DFT results

formula; space group; method; vibrational Helmholtz free energy at 50 K [meV per atom]; vibrational Helmholtz free energy at 100 K [meV per atom]; vibrational Helmholtz free energy at 200 K [meV per atom]; vibrational Helmholtz free energy at 298 K [meV per atom]; vibrational Helmholtz free energy at 600 K [meV per atom]; vibrational Helmholtz free energy at 1000 K [meV per atom]
ferric oxide (Fe₂O₃); #33; r2SCAN+U; 67; 66; 59; 44; -38; -202
O12 Y4 Zr3; #2; r2SCAN meta-GGA; 64; 62; 54; 38; -47; -216
H1 Na1 Se1 Zn1; #166; r2SCAN meta-GGA; 63; 59; 42; 15; -104; -316
B3 Ca1 F12; #176; r2SCAN meta-GGA; 74; 71; 57; 37; -61; -243
Sb2 Se4 V1; #12; r2SCAN+rVV10; 24; 18; -7; -43; -197; -461
ordered AlAs₀.₅P₀.₅; #122; r2SCAN meta-GGA; 51; 49; 38; 18; -83; -274
Cd1 Mg1 O4 Zn2; #121; r2SCAN meta-GGA; 60; 58; 47; 28; -67; -249
SrOs2P2; I4/mmm; r2SCAN meta-GGA; 39; 35; 17; -10; -136; -361
CuMg2GaS4; I-42m; r2SCAN meta-GGA; 43; 40; 25; 1; -113; -323
Ca1 Zn2; #74; r2SCAN meta-GGA; 24; 19; -4; -38; -188; -446
RbSF5; Pnma; r2SCAN meta-GGA; 51; 47; 29; 2; -118; -333
O6 Pd1 Sr3 Zn1; #167; r2SCAN meta-GGA; 53; 51; 40; 19; -81; -272
C₄H₁₄O₆P₂Sn; #14; r2SCAN+rVV10; 201; 199; 192; 180; 123; 9
Y2PtSi3; P6/mmm; r2SCAN meta-GGA; 40; 37; 21; -5; -126; -344
Cu2 Si2 Y1; #139; r2SCAN meta-GGA; 40; 38; 24; -1; -116; -328
Er1 S2; #14; r2SCAN meta-GGA; 36; 33; 16; -11; -136; -360